First-principles data

Calculations on gaseous W(OH)BrF4 with ωB97X-D3(BJ) yield a dipole moment of 3.47 D. Calculations on gaseous PH2SiF3 with ωB97X-D3(BJ) yield a dipole moment of 1.86 D. Calculations on gaseous MgCpPh (name: (cyclopentadienyl)(phenyl)magnesium) with ωB97M-V without VV10//ωB97X-D3(BJ) yield a dipole moment of 1.39 D. With rev-vdW-DF2, we obtain for gaseous Ga(C13H25N2)(Me)2 (C13H25N2 has SMILES CC(=CC(C)=NC(C)(C)C)[N-]C(C)(C)C) (from the crystal with space group Fdd2, 2 formula units per primitive cell, hypothetical packing copied from the Al analogue) a dipole moment of 1.94 D, a mean Ga-N bond length of 2.025 Å and a mean Ga-C bond length of 1.998 Å.